DFT results

DyWN2 in C2/m; PBEsol, fully quasi-harmonic; mean linear thermal expansion at 300 K in the full quasi-harmonic approximation by PBEsol 6.0 10⁻⁶/K
orthorhombic NiGe in Pnma; PBEsol, fully quasi-harmonic; mean linear thermal expansion at 300 K in the full quasi-harmonic approximation by PBEsol 12.6 10⁻⁶/K
tetragonal Ni<sub>4</sub>ZnO<sub>5</sub> in I4/m; DFT-PBEsol; mean linear thermal expansion at 300 K in the full quasi-harmonic approximation by PBEsol 11.7 10⁻⁶/K; share of the other modes' expansion at 300 K that stiffening modes cancel, by PBEsol 1 %
cubic W<sub>2</sub>KO<sub>6</sub> in Fm-3m; DFT-PBEsol; mean linear thermal expansion at 300 K in the full quasi-harmonic approximation by PBEsol 4.0 10⁻⁶/K; share of the other modes' expansion at 300 K that stiffening modes cancel, by PBEsol 6 %; thermal pressure coefficient from 300 to 1000 K by PBEsol 3.55 MPa/K